At the DD-RSH-CAM level, In on Si's site in zinc-blende GeSi in F-43m shows an In–Ge nearest-neighbour bond length for charge 0 of 2.53 Å and an In displacement from the ideal lattice site, charge state 0 of 0.02 Å.